Simulation summary

compound & system & theory & d_mean(Zn) inside a domain [Å] & mean Zn bond length at the domain wall [Å] & average bond distance around Zn in the transition state of domain-wall migration [Å] \\
\hline
the 180° domain wall on (21-30) in wurtzite ZnO & an IDB* with a kink every 2½ cells, whose step moves those kinks, at -2% biaxial strain across the polar axis & r2SCAN+rVV10 & 1.954 & 1.950 & 1.947 \\